Simulation summary

harmonic transition-state theory on optB88-vdW//rev-vdW-DF2 gives the dissociation of adsorbed CH<sub>2</sub>NH<sub>2</sub> into adsorbed CH<sub>2</sub>NH and H on Mo(111) (remark: the same calculation in rev-vdW-DF2 missed its lab check on barriers) a log10(k<sub>1</sub>/s⁻¹), forward step, T = 200 °C of 5.4, a log10(k<sub>1</sub>/s⁻¹), forward step, T = 300 °C of 6.8, a log10(k<sub>1</sub>/s⁻¹), forward step, T = 400 °C of 7.7 and a log₁₀(k_−1/s⁻¹), reverse step, per site with θ = 1 for each reacting adsorbate, T = 300 °C of 0.3.
harmonic transition-state theory on rev-vdW-DF2 predicts that cyclo[CCHCHCHCH]* + * → cyclo[CCCHCHCH]* + H* over Ru(10-11) (remark: this method missed its lab check on barriers) has a log10(k<sub>1</sub>/s⁻¹), forward step, T = 200 °C of 8.2, a log10(k<sub>1</sub>/s⁻¹), forward step, T = 300 °C of 9.1, a log10(k<sub>1</sub>/s⁻¹), forward step, T = 400 °C of 9.8 and a log₁₀(k_−1/s⁻¹), reverse step, per site with θ = 1 for each reacting adsorbate, T = 300 °C of 7.3.
harmonic transition-state theory on r²SCAN+rVV10//rev-vdW-DF2 gives cyclo[CH<sub>2</sub>CH<sub>2</sub>CH<sub>2</sub>CH<sub>2</sub>CH<sub>2</sub>CH<sub>2</sub>CH<sub>2</sub>CH]* + * → cyclo[CH<sub>2</sub>CH<sub>2</sub>CH<sub>2</sub>CH<sub>2</sub>CH<sub>2</sub>CH<sub>2</sub>CHCH]* + H* over Ir(211) (remark: the same calculation in rev-vdW-DF2 missed its lab check on barriers) a log10(k<sub>1</sub>/s⁻¹), forward step, T = 200 °C of 10.2, a log10(k<sub>1</sub>/s⁻¹), forward step, T = 300 °C of 10.8, a log10(k<sub>1</sub>/s⁻¹), forward step, T = 400 °C of 11.2 and a log₁₀(k_−1/s⁻¹), reverse step, per site with θ = 1 for each reacting adsorbate, T = 300 °C of 1.6.
harmonic transition-state theory on rev-vdW-DF2 gives the reaction AlHCl* → AlH* + Cl* on Rh(111) (remark: this method missed its lab check on barriers; a bond is so stretched that an adsorbate may be little more than its pieces; the barrier may be far too high, as the path may not begin at the reactant's lowest pose) a log10(k<sub>1</sub>/s⁻¹), forward step, T = 200 °C of 2.2, a log10(k<sub>1</sub>/s⁻¹), forward step, T = 300 °C of 3.9 and a log10(k<sub>1</sub>/s⁻¹), forward step, T = 400 °C of 5.2.
harmonic transition-state theory on RPBE//rev-vdW-DF2 gives the reaction Ti(NH2)Cl3* → Ti(NH2)Cl2* + Cl* on N/Ti-terminated TiN(100) a log10(k<sub>1</sub>/s⁻¹), forward step, T = 200 °C of 2.2, a log10(k<sub>1</sub>/s⁻¹), forward step, T = 300 °C of 4.1, a log10(k<sub>1</sub>/s⁻¹), forward step, T = 400 °C of 5.5 and a log₁₀(k_−1/s⁻¹), reverse step, per site with θ = 1 for each reacting adsorbate, T = 300 °C of 9.6.
harmonic transition-state theory on optB88-vdW//rev-vdW-DF2 predicts that the reaction NH3* → NH2* + H* on Mo/Si-terminated tetragonal MoSi2(110) (remark: the same calculation in rev-vdW-DF2 missed its lab check on barriers) has a log10(k<sub>1</sub>/s⁻¹), forward step, T = 200 °C of -1.9, a log10(k<sub>1</sub>/s⁻¹), forward step, T = 300 °C of 0.7, a log10(k<sub>1</sub>/s⁻¹), forward step, T = 400 °C of 2.5, a log₁₀(k_−1/s⁻¹), reverse step, per site with θ = 1 for each reacting adsorbate, T = 300 °C of 0.7 and a log10 of the fraction of gas-phase collisions with the surface that lead to reaction at 300 °C of -5.0.